Computed values

Within r2SCAN+rVV10, the reaction Nb-O + NH3 → Nb-NH2 + H-O of one molecule with one Nb-O bond in vitreous Nb2O5 (at the saddle point of the reaction at a single typical 2.01 Å bond, target Nb 5-fold coordinated by O, leaving O 3-fold by Nb at 105° and 124° to the bond) (remark: a learned potential made the glass; other bonds change too) is found to have a net Bader charge of the niobium atom under attack of 2.73 e, a QTAIM charge of the leaving O atom of -1.22 e, a partial charge (Bader) on the molecule's N of -1.33 e and a Bader charge q(H) of the transferred atom of 0.63 e.